ordered Cd₀.₅Zn₀.₅Te in P3m1, +1.6% biaxial strain parallel to (0001) / DFT-PBEsol / average electron effective mass: 0.07 m_0